Simulation summary

MACE-MPA-0 (machine-learned potential) predicts that monoclinic HfZrSn2O8 (C2/m, No. 12) has a lowest Γ-point phonon frequency excluding acoustic modes (imaginary reported as negative) of 89.33 cm-1.